| formula | system | method | remark | longest Si–H bond in the adsorbed species [angstrom] | Si–Si bond distance in the adsorbate [angstrom] |
|---|---|---|---|---|---|
| (CH3)3CN-precovered Mo(321) (3.0 (CH3)3CN per nm²) with adsorbed Si2H6 | in-plane cell area 1.67 nm² | rev-vdW-DF2 | an adsorbed state may be short-lived; only a state on top of the layer, and a chemisorbed one may have been missed; it may split as it lands; the layer has a lower arrangement that the search missed | 1.50 | 2.35 |